Calculated properties

- Z-phase NbCrN, (101) facet, 11.1 Å thick film: MS1 density of states N(E) averaged over approximately EF ± 0.2 eV 0.492 states/eV per atom
- Sc-Ti-Ni compound ScTiNi (Pnma), (001) facet, 7.3 Å thick film: r²SCAN+rVV10 density of states N(E) averaged over approximately EF ± 0.2 eV 1.083 states/eV per atom